First-principles data

Compound & Symmetry & Functional & Mean electron mass [m_e] \\
\hline
H12 N8 Ni1 O6 & P$\bar{3}$c1 & r2SCAN+rVV10 & 8.00 \\
C10H6OS2 & P212121 & r2SCAN+rVV10 & 7.20 \\
La4 N2 Se3 & C2/m & r2SCAN+rVV10 & 0.74 \\
Na$_{4}$SrF$_{6}$ (sodium strontium fluoride) & R$\bar{3}$c & r²SCAN & 0.67 \\
KCoUN3 & P21/m & r²SCAN & 10.00 \\
CoMn$_{3}$O$_{8}$ (cobalt manganese oxide) & P6$_{3}$mc & r2SCAN+U & 6.00 \\
H4 Na2 O6 Te1 & C2/c & r2SCAN+rVV10 & 0.54 \\
CdZn(SCN)4 & I-4 & r²SCAN & 3.10 \\
Cs$_{2}$BeTiS$_{4}$ (cesium beryllium titanium sulfide) & Fddd & r2SCAN+rVV10 & 1.70 \\
Cu2 Ge1 Hg1 S1 Se3 & Cm & HSE06+SOC & 0.10 \\
I6 O18 Rb2 Sn1 & R$\bar{3}$ & r²SCAN & 1.10 \\
orthorhombic Li3RuCl8 & C222 & r²SCAN & 6.20 \\
C$_{22}$H$_{17}$N & C2 & r2SCAN+rVV10 & 2.00 \\
KFe$_{2}$VCl$_{8}$ (potassium iron vanadium chloride) & P$\bar{1}$ & r2SCAN+U+rVV10 & 26.00 \\
HgCd$_{3}$S$_{4}$ (mercury cadmium sulfide) & P$\bar{4}$3m & r2SCAN+rVV10 & 0.13 \\
Cr2 Fe3 O24 P6 Ti1 & P1 & r2SCAN+U & 8.80 \\
CsBaSb (cesium barium antimonide) & P4/nmm & r2SCAN+rVV10 & 0.80 \\
Ce2 N2 S1 & P$\bar{3}$m1 & r²SCAN & 6.40 \\
C$_{2}$H$_{2}$BClF$_{3}$N & P$\bar{1}$ & r2SCAN+rVV10 & 19.00 \\
AcIrH$_{4}$ (actinium iridium hydride) & C2/c & r²SCAN & 0.34 \\
Ba$_{2}$SrSn$_{2}$O$_{7}$ (barium strontium tin oxide) & I4/mmm & r²SCAN & 0.38 \\
CaMg$_{30}$ZnO$_{32}$ (calcium magnesium zinc oxide) & P4/mmm & r²SCAN & 0.38 \\
Ba2 Er1 O6 Sb1 & Fm$\bar{3}$m & r²SCAN & 0.41 \\
trigonal NaSrBiCl6 & P-31c & r2SCAN+rVV10 & 3.60 \\
O12 Po1 Rb2 Te3 & R$\bar{3}$m & r²SCAN & 0.81 \\
rock salt LaP & - & HSE06+SOC & 0.14 \\
LaAgO2 & R-3m & r²SCAN & 0.83 \\
Ag2GeO3 & P212121 & r²SCAN & 0.51 \\
Tl$_{3}$TbBi$_{2}$Te$_{6}$ (thallium terbium bismuth telluride) & C2/m & r2SCAN+rVV10 & 0.24 \\
KNaPt(CN)$_{4}$·3H$_{2}$O & Cc & r2SCAN+rVV10 & 0.40 \\
RbTl$_{4}$Br$_{5}$ (rubidium thallium bromide) & Immm & r2SCAN+rVV10 & 0.58 \\
Y$_{3}$Ag$_{3}$HfTe$_{8}$ (yttrium silver hafnium telluride) & R$\bar{3}$m & r2SCAN+rVV10 & 0.57 \\